DFT results

| Formula | Space group | Case | Functional | Closest potassium–selenium distance, charge state 0 [Å] | off-center distance of the K dopant, charge state 0 [Å] | Closest potassium–selenium distance, charge state -2 [Å] | off-center distance of the K dopant, charge state -2 [Å] |
|---|---|---|---|---|---|---|---|
| As$_2$Se$_3$ (arsenic triselenide) | C2/m | potassium substituting for arsenic, Wyckoff letter i, multiplicity 4, bonded to 3 Se, mean bond length 2.47 Å | HSE06 | 3.07 | 0.59 | 3.10 | 0.78 |